Simulation summary

Within r2SCAN+rVV10//rev-vdW-DF2, *Al(CH3)BrCl → *Al(CH3)Br + *Cl on the Al/Sc-terminated Al3Sc(111) facet (remark: this method puts whole depositions too far uphill) is found to have a ΔrE for separately adsorbed species of -0.14 eV.

cleavage of adsorbed cyclo[CH(SiH)CHCHCHCH] into adsorbed cyclopentadienyl and adsorbed SiH on the mixed Ni/Si-terminated NiSi(111) surface was studied in r2SCAN+rVV10//rev-vdW-DF2 (remark: not checked against measurements), where its ΔrE for separately adsorbed species equals -1.15 eV.

the surface reaction Al(CH3CH(CH2)CH3)3Cl(ads) → Al(CH3CH(CH2)CH3)2Cl(ads) + CH3CH(CH2)CH3(ads) on aluminum-terminated Al3Ti(110) was studied in optB88-vdW//rev-vdW-DF2 (remark: this method puts whole depositions too far uphill), where its ΔrE for separately adsorbed species equals -0.20 eV.

The reaction SnH4(g) → SnH3* + H* (dissociative adsorption) at two neighbouring rebonded atoms at a step's foot (bare Si and bare Si) on rebonded SB steps on clean Si(001)-(2×1) (surface supercell of 4.73 nm²) was studied in rev-vdW-DF2//r2SCAN+rVV10 (remark: not checked against measurements; a structure isn't fully relaxed; its electronic state is in doubt; the steps were kept buckled, though a level form with spins is lower in some methods), where its reaction energy relative to the separated reactants equals -2.44 eV.

*Mo(CH3)Cl4 + *H → *MoCl4 + *CH4 on Mo(321) was studied in r2SCAN+rVV10//rev-vdW-DF2 (remark: this method puts whole depositions too far uphill), where its ΔrE for separately adsorbed species equals -0.34 eV.

Within HSE06-D3(BJ)//r2SCAN+rVV10, the reaction [C5HF6O2]* + Mo(CO)6 → [C5HF6O2]Mo(CO)5* + CO at a full inhibitor layer of hexafluoroacetylacetone (enol) (bound by Hhfac + OH* → C5HO2F6* + H2O; 2.7 per nm²) on amorphous Al2O3 with 7.2 OH per nm² (1.11 nm² cell) (remark: not checked against measurements; one patch of a glass that a learned potential made; the slab has a lower form) is found to have an energy of the adsorbed products relative to the separated reactants of 0.95 eV and an energy of the separated products relative to the separated reactants of 1.11 eV.

Within RPBE//rev-vdW-DF2, Ta(CH3)2Cl2(ads) → Ta(CH3)Cl2(ads) + CH3(ads) on Al3Ta(110) with Al termination (remark: this method puts whole depositions too far uphill) is found to have a ΔrE for separately adsorbed species of -0.06 eV.

Within r2SCAN+rVV10//rev-vdW-DF2, the reaction N2H4* + Cl* → NH2NH* + HCl* on Rh(111) precovered with 4.0 Cl per nm² (1.01 nm² cell) (remark: not checked against measurements; an adsorbed state may be short-lived; the slab's lower magnetic state isn't used) is found to have a ΔrE for separately adsorbed species of 1.15 eV.